DFT results

[r2SCAN+rVV10] uncovered (110) face of molybdenum, surface Mo atom (bonded to 2 H and 10 Mo, and to As of the adsorbate; 0.1 Å above the adsorbate-free surface's top heavy atom) beside reacted AsH3 (split into As (on Mo) and 3 × H (on Mo)), coverage 0.89 per nm² (remark: other products may be lower): internuclear distance of the molybdenum-hydrogen bond = 2.02 Å, shortest Mo–Mo bond = 2.74 Å, max. Mo-Mo bond distance = 3.20 Å, molybdenum–arsenic bond distance to the adsorbate = 2.82 Å